Computed values

Compound	Symmetry	Case	Functional	Calculated band gap [eV]
PbZrO3	#99	+0.75% biaxial strain in the (001) plane	LDA	1.96
Pb3SeTe2	#164	-	r2SCAN	0.94